Computed values

* Cu₃TiTa₃O₁₁ [Cc]: r²SCAN B0 211 GPa
* MgNiB₈O₁₄ [Amm2]: r2SCAN+U B0 229 GPa
* CuBe₂BS₄ [I4̄2m]: r²SCAN B0 109 GPa
* Hf₄B₂BiS [P6̄m2]: r²SCAN B0 133 GPa